Calculated properties

crystal, system, theory, remark, "net GPC (Hf, 400 °C) [atoms/nm²]", "net GPC (Si, 400 °C) [atoms/nm²]"
"thermal ALD of HfSi on Si-terminated HfSi(210) (axes b < c < a) from HfI4, then SiH3N(CH3)2", "doses: 10 Pa for 2 s then 100 Pa for 10 s, with 5 s purges", a mean-field microkinetic model on RPBE//rev-vdW-DF2 (worse than guessing on published processes), "this model missed its lab check; some by-products' volatility is assumed; saturation is unsure, as dense layers rebuild the surface; no growth of HfSi; that may be false, as this functional puts deposition too far uphill", 0.00, 0.0082